## a-SiO2 slab with 4.1 surface OH per nm², tetrakis(dimethylamido)zirconium adsorbed on a full inhibitor layer of acetic acid (bound by AcOH + OH* → C2H3O2* + H2O; 3.4 per nm²), 1.45 nm² cell, gas at 10 Pa
transition-state theory on r2SCAN+rVV10 results
remark: not checked against measurements; one patch of a glass that a learned potential made; the slab has a lower form; with estimated vibrations
log10 of the equilibrium fractional coverage by the intact molecule at 250 °C, ignoring reactions: -8.7